Calculated properties

Q: What does DD-PBE0 on HSE06 geometries give for a complex of Sn at the Hf position and Lu at the Hf position in monoclinic HfO₂ [P2₁/c] (charge 0, spin 1/2, about C1 symmetry, nucleus: Hf with 7 O at 2.03 to 2.21 Å, 2.21 Å from the atom with the most spin) (remark: the isotropic part lacks core polarization)?
A: The ¹⁷⁷Hf isotropic hyperfine parameter a_iso is -9.66 MHz and the ¹⁷⁷Hf dipolar HFC A_dip (A∥ = A_iso + 2A_dip) is -0.46 MHz.